First-principles data

We ran DFT (PBE) on the alpha-MoSi₂ (001) surface in I4/mmm (t_film = 7.9 Å) and found that its average nearest-neighbour interatomic distance is 2.537 Å, its z_max − z_min of the slab's atomic positions is 6.309 Å and its smallest interatomic separation is 2.522 Å.
We ran DFT (PBEsol) on the Al₂O₃ (112̄0) surface in R3̄ (t_film = 9.6 Å) and found that its average nearest-neighbour interatomic distance is 1.816 Å, its z_max − z_min of the slab's atomic positions is 9.096 Å and its smallest interatomic separation is 1.711 Å.
We ran DFT (LDA) on the (10-11) surface of PtCu4 in R-3m (9.0 Å film) and found that its average nearest-neighbour interatomic distance is 2.444 Å, its z_max − z_min of the slab's atomic positions is 7.977 Å and its smallest interatomic separation is 2.391 Å.
We ran DFT (r2SCAN) on the AlGa₂B₃N₆ (010) surface in Cm (t_film = 12.9 Å) and found that its average nearest-neighbour interatomic distance is 1.586 Å, its z_max − z_min of the slab's atomic positions is 12.35 Å and its smallest interatomic separation is 1.454 Å.
We ran DFT (r2SCAN) on the Ba₂Li₂CS (112̄0) surface in P6̄m2 (t_film = 6.2 Å) and found that its average nearest-neighbour interatomic distance is 2.344 Å, its z_max − z_min of the slab's atomic positions is 6.793 Å and its smallest interatomic separation is 1.931 Å.
When the wurtzite InN (112̄0) surface in P6₃mc (t_film = 5.4 Å) is calculated with DFT (PBE), the average nearest-neighbour interatomic distance is 2.110 Å, the z_max − z_min of the slab's atomic positions is 3.669 Å and the smallest interatomic separation is 2.082 Å.
We ran DFT (r2SCAN) on the In₃AsSb₂ (010) surface in Imm2 (t_film = 6.8 Å) and found that its average nearest-neighbour interatomic distance is 2.726 Å, its z_max − z_min of the slab's atomic positions is 5.091 Å and its smallest interatomic separation is 2.663 Å.
We ran DFT (PBEsol) on the AuCuBi (100) surface in P4/nmm (t_film = 4.2 Å) and found that its average nearest-neighbour interatomic distance is 2.658 Å, its z_max − z_min of the slab's atomic positions is 2.303 Å and its smallest interatomic separation is 2.623 Å.